First-principles data

compound  symmetry  method  E_form [eV/atom]
Mn5Fe4Ni  P4/mmm  optPBE-vdW  0.08
CaCo2Ge2  I4/mmm  GGA-PBEsol  -0.52
Cr3Sn  Pm-3n, No. 223  GGA-PBEsol  0.22
MgCdZn2O4  P3m1  LDA  -1.75